Calculated properties

At the BLYP level, Si substituting for Ru in Ba2LaRuO6 in P-1 (1 in 4) (remark: not the ground state) shows a total spin magnetic moment of the cell of 8 Bohr magnetons and a highest spin magnetic moment among all atomic sites of 1.706 Bohr magnetons.
According to PBEsol+D3(BJ), CsRbAs3 in Fmmm has a computed energy gap of 0.36 eV.